Simulation summary

DFT-PBEsol predicts that wurtzite zinc monoselenide ((0001) biaxial strain, ε = +1.5%) has a lowest optical phonon at the zone centre (negative if imaginary) of 50.93 cm⁻¹.
DFT-PBEsol predicts that BAlNSb (P3m1) (at 4 GPa) has a density of states within about 0.4 eV of the Fermi level of 0.170 states/eV per atom.
DFT-PBE predicts that a sheet of SnSSe (remark: doubtful) has an electron affinity of 5.43 eV.
MACE-MPA-0+D3(BJ) (machine-learned potential) gives Ca2ScNbO6 (Pmm2) a shear modulus (Hill average) of 48.12 GPa, a Young's modulus (Hill average) of 125.4 GPa, a Poisson's ratio (Hill average) of 0.303, a longitudinal speed of sound in a polycrystal of 6.637 km/s, a transverse speed of sound in a polycrystal of 3.531 km/s and an elastic Debye temperature of 493.1 K.
DFT-PBEsol gives ZrPtGe2 (Pmn21) a longest distance from Zr to its first shell of neighbours of 3.244 Å.
revPBE gives monoclinic Ga5AlBi6 (Cm) a formation energy of 0.00 eV per atom.
GFN1-xTB (tight binding) gives CaF2-type nickel disilicide (shear strain of +3.6% between the [001] and [110] directions) a lowest optical phonon at the zone centre (negative if imaginary) of 163.2 cm⁻¹.
MACE-MPA-0 (machine-learned potential) gives InGaP2 (R3m) (on the lattice of InGaAs2) a shear modulus (Hill average) of 29.13 GPa, a Young's modulus (Hill average) of 70.71 GPa, an elastic constant C11 of 81.49 GPa, an elastic constant C12 of 21.75 GPa, an elastic constant C13 of 17.61 GPa and an elastic constant C33 of 94.06 GPa.
DFT-PBEsol predicts that rhombohedral InAlO3 (R32) has a lattice constant a of 5.193 Å, a lattice constant c of 13.62 Å, a density of 5.944 g/cm³, a mean distance to the nearest neighbour of 1.976 Å, a shortest distance from O to its first shell of neighbours of 1.929 Å and a longest distance from O to its first shell of neighbours of 2.076 Å.
MACE-MPA-0 (machine-learned potential) gives orthorhombic LaBi2 (Cmce) a volume of 33.6 Å³ per atom.
DFT (LDA) gives orthorhombic Mg2GeZnO4 (Amm2) a theoretical smallest direct gap of 2.021 eV.
MACE-MPA-0 (machine-learned potential) gives orthorhombic Zr3V2N5 (Immm) a formation energy of -1.39 eV per atom.